DFT results

GGA-PBEsol predicts that BaSrTiSnO6 (I-4) (remark: doubtful) has an orientationally averaged effective hole mass (harmonic average) of 1.222 m_e. r2SCAN meta-GGA predicts that Al6As2PSb3 (P31m) has an orientationally averaged effective hole mass (harmonic average) of 0.273 m_e, an isotropic shear modulus μ (Hill approximation) of 37.43 GPa, a Young's modulus E in the Hill approximation of 94.19 GPa, a Γ-point frequency of the computational cell's topmost phonon branch of 402.8 cm⁻¹ and an excess enthalpy over a mechanical mixture of P3m1 Al2AsSb and P3m1 Al2PSb of -0.990 meV/atom. PBEsol+D3 predicts that CaMgC4 (Cm) has an orientationally averaged effective hole mass (harmonic average) of 4.664 m_e. LDA (VWN)+U predicts that NiClI (R3m) has an orientationally averaged effective hole mass (harmonic average) of 0.523 m_e and a maximum local spin moment of 1.599 μB. PBE+D3 gives Mg2Zn3CdO6 (Cm) an orientationally averaged effective hole mass (harmonic average) of 0.738 m_e and an excess enthalpy over a mechanical mixture of Cm MgZn2O3 and Cm MgCd2O3 of 6.760 meV/atom. DFT-LDA gives Ga3Nb3N8 (P-6) an orientationally averaged effective hole mass (harmonic average) of 1.135 m_e. PBE+D3(BJ) predicts that ReVS3Te (Pmn21) (remark: doubtful: the gap is so narrow that the bands may be inverted) has an orientationally averaged effective hole mass (harmonic average) of 1.359 m_e. GGA-PBEsol gives Be2CdZnTeSe3 (Cm) an orientationally averaged effective hole mass (harmonic average) of 0.285 m_e, an isotropic shear modulus μ (Hill approximation) of 31.05 GPa, a Young's modulus E in the Hill approximation of 79.96 GPa, a Γ-point frequency of the computational cell's topmost phonon branch of 507.1 cm⁻¹ and an excess enthalpy over a mechanical mixture of Cm Be2CdZnTe4 and Cm Be2CdZnSe4 of 1.405 meV/atom. DFT-LDA predicts that PbMg2S3O12 (P63/m) has an orientationally averaged effective hole mass (harmonic average) of 2.401 m_e. r2SCAN meta-GGA predicts that In2Ga3AlSb6 (Cm) (remark: doubtful: the gap is so narrow that the bands may be inverted) has an orientationally averaged effective hole mass (harmonic average) of 0.068 m_e. GGA-PBE gives Pb6S5Se (C2/m) (remark: doubtful) an orientationally averaged effective hole mass (harmonic average) of 0.145 m_e. GGA-PBEsol gives Ga2Al3P4As (Cm) an orientationally averaged effective hole mass (harmonic average) of 0.269 m_e, an isotropic shear modulus μ (Hill approximation) of 46.93 GPa, a Young's modulus E in the Hill approximation of 118.4 GPa, a polycrystalline Poisson's ratio ν (Hill average) of 0.262 and an estimated Vickers hardness (empirical correlation) of 7.087 GPa. GGA-PBEsol predicts that Cs3KAg4Ti2Te8 (Amm2) (remark: doubtful) has an orientationally averaged effective hole mass (harmonic average) of 0.425 m_e. r2SCAN meta-GGA gives Al5PAs3Sb (Imm2) (remark: doubtful) an orientationally averaged effective hole mass (harmonic average) of 0.289 m_e. GGA-PBEsol predicts that Lu2InSbO6 (R3) has an orientationally averaged effective hole mass (harmonic average) of 2.236 m_e, an isotropic shear modulus μ (Hill approximation) of 50.44 GPa, a Young's modulus E in the Hill approximation of 134.7 GPa, a Γ-point frequency of the computational cell's topmost phonon branch of 597.7 cm⁻¹, an excess enthalpy over a mechanical mixture of R-3 LuSbO3 and R-3 LuInO3 of 39.68 meV/atom and a polycrystalline Poisson's ratio ν (Hill average) of 0.335. GGA-PBE gives B3PN2 (Cmc21) an orientationally averaged effective hole mass (harmonic average) of 0.721 m_e, an isotropic shear modulus μ (Hill approximation) of 251.4 GPa, a Young's modulus E in the Hill approximation of 572.5 GPa, a Γ-point frequency of the computational cell's topmost phonon branch of 971.6 cm⁻¹, an excess enthalpy over a mechanical mixture of P63mc BN and P63mc BP of 392.7 meV/atom and a polycrystalline Poisson's ratio ν (Hill average) of 0.139. DFT-LDA gives a nanosheet of BAs (P3m1) (2 layers) (remark: doubtful) an orientationally averaged effective hole mass (harmonic average) of 1.441 m_e. LAK gives ScInGaAlO6 (R3) (remark: doubtful) an orientationally averaged effective hole mass (harmonic average) of 3.054 m_e. r2SCAN+D3(BJ) gives a sheet of NbMoReS6 (Cm) (1 layer) an orientationally averaged effective hole mass (harmonic average) of 3.014 m_e. WC gives a sheet of Mo4S6TeSe an orientationally averaged effective hole mass (harmonic average) of 2.803 m_e. PBE+D3 gives Bi3SbS4Br4 (Pm) an orientationally averaged effective hole mass (harmonic average) of 1.053 m_e. GGA-PBEsol predicts that MgCd2C3N6 (C2/m) has an orientationally averaged effective hole mass (harmonic average) of 0.869 m_e, an isotropic shear modulus μ (Hill approximation) of 26.47 GPa, a Young's modulus E in the Hill approximation of 72.92 GPa, a Γ-point frequency of the computational cell's topmost phonon branch of 2073 cm⁻¹, an excess enthalpy over a mechanical mixture of R-3m MgCN2 and R-3m CdCN2 of 3.400 meV/atom and a polycrystalline Poisson's ratio ν (Hill average) of 0.377. GGA-PBE gives MgCdSnGeO6 (R3) an orientationally averaged effective hole mass (harmonic average) of 2.374 m_e. DFT-LDA gives a nanosheet of bulk Janus 3R-MoSSe (1 layer) (remark: doubtful) an orientationally averaged effective hole mass (harmonic average) of 0.676 m_e.